DFT results

r2SCAN ΔSCF on r2SCAN+rVV10 geometries gives a C atom (bonded to H, O and 2 C) of intact adsorbed AlMe2(OiPr) on α-quartz SiO2(0001) surface at a geminal hydroxyl coverage of 9.7 nm⁻² (adsorption density 0.70 nm⁻²) (remark: not checked against measurements) an E_B(C 1s) − E_B(C 1s of C bonded to H, O and 2 C in gaseous AlMe2(OiPr)) of -0.33 eV, an initial-state part of the C 1s shift (relative to C bonded to H, O and 2 C in gaseous AlMe2(OiPr)) of 0.32 eV and a final-state (screening) part of the C 1s shift (relative to C bonded to H, O and 2 C in gaseous AlMe2(OiPr)) of -0.65 eV.